Computed values

DFT-r2SCAN run on BaCaPt2Sn2 intermetallic (P-3m1, #164) finished: unscreened plasma energy of free electrons = 4.26 eV, least unscreened plasma energy over polarisations = 1.68 eV, lowest plasmon = 11.00 eV, sunlight absorbed by an opaque piece = 47 %, daylight through a 10 nm film = 33 %, width of hyperbolic range = 0.06 eV
r2SCAN+rVV10 run on palladium titanium telluride Pd2TiTe3 (P21/m, #11) finished: unscreened plasma energy of free electrons = 2.59 eV, least unscreened plasma energy over polarisations = 1.59 eV, lowest plasmon = 16.38 eV, sunlight absorbed by an opaque piece = 54 %, daylight through a 10 nm film = 29 %, width of hyperbolic range = 0.00 eV
DFT-r2SCAN run on MgAg4Au intermetallic (C2/m, #12) finished: unscreened plasma energy of free electrons = 8.17 eV, least unscreened plasma energy over polarisations = 7.77 eV, plasmonic quality −ε1/ε2 at 633 nm = 4.7, sunlight absorbed by an opaque piece = 14 %, daylight through a 10 nm film = 51 %, width of hyperbolic range = 0.00 eV
DFT-r2SCAN run on SrCa3Pt intermetallic (Cmmm, #65) finished: unscreened plasma energy of free electrons = 2.36 eV, least unscreened plasma energy over polarisations = 2.25 eV, lowest plasmon = 8.59 eV, plasmonic quality −ε1/ε2 at 633 nm = 1.0, sunlight absorbed by an opaque piece = 36 %, daylight through a 10 nm film = 54 %
DFT-r2SCAN run on La2YAl3 intermetallic (Cmmm, #65) finished: unscreened plasma energy of free electrons = 3.22 eV, least unscreened plasma energy over polarisations = 3.04 eV, lowest plasmon = 12.46 eV, plasmonic quality −ε1/ε2 at 633 nm = 0.30, sunlight absorbed by an opaque piece = 39 %, daylight through a 10 nm film = 19 %
DFT-r2SCAN run on Sc6Pd5Sb (Cmmm) finished: unscreened plasma energy of free electrons = 3.56 eV, least unscreened plasma energy over polarisations = 3.08 eV, lowest plasmon = 12.61 eV, plasmonic quality −ε1/ε2 at 633 nm = 0.31, sunlight absorbed by an opaque piece = 43 %, daylight through a 10 nm film = 51 %
DFT-r2SCAN run on Pd2AuSn2 intermetallic (P-3m1, #164) finished: unscreened plasma energy of free electrons = 5.38 eV, least unscreened plasma energy over polarisations = 4.68 eV, lowest plasmon = 12.29 eV, plasmonic quality −ε1/ε2 at 633 nm = 0.47, sunlight absorbed by an opaque piece = 33 %, daylight through a 10 nm film = 22 %
DFT-r2SCAN run on Cr2LaSi2C (P4/mmm, #123) finished: unscreened plasma energy of free electrons = 2.19 eV, least unscreened plasma energy over polarisations = 2.09 eV, lowest plasmon = 16.09 eV, sunlight absorbed by an opaque piece = 48 %, daylight through a 10 nm film = 25 %, width of hyperbolic range = 0.00 eV